DFT results

Calculations on the etch step (*O)Si(OH)3 + H2O(g) → *OH + Si(OH)4(g) (H2O breaking the last Si-O back bond; once the site has reacted with 2 H2O) on amorphous SiO2 with 4.1 OH per nm² (at the Si that starts bonded to O at 1.61, O at 1.61, O at 1.63 and O at 1.65 Å, whose 1.63 Å bond breaks, 1.45 nm² cell) with rev-vdW-DF2//r2SCAN+rVV10 (remark: r2SCAN+rVV10 missed its lab check on barriers; a better way to the gas may need less; one patch of a glass that a learned potential made; one site of one small amorphous model; the surface is metastable, as it has a lower form) yield an overall barrier (largest rise from any state to a later one, desorption included) of 1.57 eV. With LDA, we obtain for w-AlN with Zn at 12.5% of the metal sites and charge-balancing vacancies at 4.17% of the N sites (stress-free, single Al42Zn6N46 special quasirandom structure, collective polarization reversal through the hexagonal-BN-like intermediate) (remark: the same calculation in r2SCAN+rVV10 missed its lab check; real films switch at far lower fields) an intrinsic coercive field from the path's steepest slope (forward) of 26.9 MV/cm and an intrinsic coercive field from the path's steepest slope (backward) of 25.5 MV/cm.